Computed values

Compound; Space group; System; Functional; Result
Pt2Ge; P31m, trigonal; substitutional Ti on the Ge site (site 1 of 2), 1/9 substitution; HSE06; DOS near E_F (about ±0.4 eV) 0.204 states/eV per atom
Ti4O5; I4/m, tetragonal; -; MS0; DOS near E_F (about ±0.2 eV) 0.414 states/eV per atom
Sn2PtS6; C2/m; -; rev-vdW-DF2; computed electronic band gap 1.0 eV
Cu2CaP2; I4/mmm, tetragonal; substitutional As on the P site, 1/18 substitution; r2SCAN; DOS near E_F (about ±0.4 eV) 0.247 states/eV per atom